Calculated properties

We ran TASK on r²SCAN+rVV10 geometries on 2H-MoTe2 (P63/mmc) substitutionally doped with niobium to 2.6×10²⁰ cm⁻³ (2% of the molybdenum sites) (layered bulk, periodic dopants (q = 0), undoped r2SCAN+rVV10 cell, w/o SOC) (remark: the same calculation in HSE06 missed its lab check) and found that its conductivity effective mass along c for the undoped host with rigid bands at the same hole concentration is 1.67 m_0 and its Drude optical mass transverse to c for the rigid valence bands of the undoped host with the same number of holes is 0.932 m_0. We ran r²SCAN on N at the Cu(111)/Ti(0001) coincidence interface (areal solute density 1/0.66 nm⁻², commensurate 4:3 surface cells, θ = 30°, ε(Ti) = -0.6%, -0.6%) (remark: not checked against measurements; an idealized interface, with no sites tried inside the Ti; a lower, rearranged form isn't counted) and found that its impurity segregation energy at the preferred site with respect to an interstitial position in bulk Cu (negative = exothermic) is -3.96 eV.